MgNi2In (space group Fm-3m, No. 225), on the lattice of MgAg2In | DFT (PBEsol) | magnetic moment 0.00 Bohr magnetons per atom
H2CdTiO4 (space group Pm, No. 6) | mBJ | harmonic mean of the directional hole effective masses 1.348 m0